First-principles data

Sc₃GaO₆ in #148 by r²SCAN with the gap of HSE06, with independent particles => optical constant k of the film at 365 nm 0.00, film refractive index at 365 nm 2.05
NaMnAs in #129, double counting: following, bands: r2scan, kelvin: 600, wavelength: 5000 by r²SCAN+DMFT at 600 K with no U on the anions, paramagnetic, at long wavelengths => DMFT refractive index n in the long-wavelength limit 2.92
Cu₅Sn₂ in #63 by r2SCAN => resistivity × mean free path (ρλ) 9.0 10⁻¹⁶ Ω m², ρλ along the best axis 8.2 10⁻¹⁶ Ω m², ρ0λ along the worst transport axis 11.1 10⁻¹⁶ Ω m², signed spin polarisation of the current (majority +, minority −) 0.00 %
LiNd6O4(BO3)3F2 in C2/c by r2SCAN => Debye sound velocity 3.58 km s⁻¹, maximum speed of sound in any direction 6.85 km s⁻¹, lowest elastic wave velocity along any direction 2.87 km s⁻¹, polycrystalline acoustic impedance 34.9 MRayl, Cahill's glass limit of the phonon thermal conductivity at 300 K 1.07 W/mK